First-principles data

We ran r2SCAN on h-ZrRuP and found that its bulk modulus is 224 GPa.
We ran r2SCAN on YScO3 in Pnma and found that its bulk modulus is 178 GPa.
When tetrarooseveltite (BiAsO4) is calculated with r2SCAN, the bulk modulus is 143 GPa.
We ran r2SCAN on ThCoIn5 in P4/mmm and found that its bulk modulus is 75 GPa.
When MoSiP in P4/nmm is calculated with r2SCAN, the bulk modulus is 190 GPa.
When Cs2OsONI5 in I4mm is calculated with r2SCAN+rVV10, the bulk modulus is 12 GPa.
When perovskite NaSbO3 is calculated with r2SCAN, the bulk modulus is 150 GPa.
We ran r2SCAN on SmNbO4 in C2/c and found that its bulk modulus is 139 GPa.
We ran r2SCAN on Tl3TmU5O18 in P-1 and found that its bulk modulus is 114 GPa.
When NaVO3 in Cc is calculated with r2SCAN, the bulk modulus is 65 GPa.
When Na3AuTe2 in Ibam is calculated with r2SCAN+rVV10, the bulk modulus is 21 GPa.
When ZnBeF4 in I41/a is calculated with r2SCAN, the bulk modulus is 82 GPa.
We ran r2SCAN+rVV10 on RbMgI3 in R-3 and found that its bulk modulus is 17 GPa.
When Na2Pd4TlIn in P4/mmm is calculated with r2SCAN, the bulk modulus is 91 GPa.
We ran r2SCAN on NaOH·H2O in Cc and found that its bulk modulus is 24 GPa.
We ran r2SCAN+rVV10 on SnCl2·H2O in P212121 and found that its bulk modulus is 15 GPa.
When Ni5Ga3 in Cmmm is calculated with r2SCAN, the bulk modulus is 188 GPa.
When Sm3Ga5SiO14 in P3 is calculated with r2SCAN, the bulk modulus is 119 GPa.
When Cs2HgI2F2 in I4/mmm is calculated with r2SCAN+rVV10, the bulk modulus is 20 GPa.
When TlScO2 in P63/mmc is calculated with r2SCAN, the bulk modulus is 112 GPa.
As measured, P2O5 (amorphous) has a bulk modulus of 24.8 GPa (293 K). We ran r2SCAN on P2O5 in Fdd2 and found that its bulk modulus is 43 GPa.
We ran r2SCAN+rVV10 on PrPO4 in I41/a (ISPIN = 1) and found that its bulk modulus is 163 GPa.
When Na2Ge2O5 in P4/nmm is calculated with r2SCAN, the bulk modulus is 107 GPa.
When BaSn(BO3)2 in R-3 is calculated with r2SCAN, the bulk modulus is 108 GPa.
We ran r2SCAN+rVV10 on Tl2TiO3 in Pnma and found that its bulk modulus is 38 GPa.
When ScRhAl5 in P4/mmm is calculated with r2SCAN, the bulk modulus is 110 GPa.
We ran r2SCAN on NbNiGa in Cmcm and found that its bulk modulus is 191 GPa.
In experiments on Lu2O3 (Ia-3), the bulk modulus is 139 GPa (293 K). When Lu2O3 in Pbcn is calculated with r2SCAN, the bulk modulus is 173 GPa.
We ran r2SCAN+rVV10 on RbTlBaCr2O8 in R3m and found that its bulk modulus is 46 GPa.
When ThCoB4 in Cmmm is calculated with r2SCAN, the bulk modulus is 203 GPa.